DFT results

Calculations on O/ZrN(100) with 4.8 O atoms nm⁻² adsorbed on the originally clean surface (0.84 nm² surface cell) with rev-vdW-DF2//r²SCAN+rVV10 (remark: a rebuilt layer, which a real surface needn't reach) yield a φ of 4.00 eV and a modification-induced work function change, ΔΦ of 1.28 eV.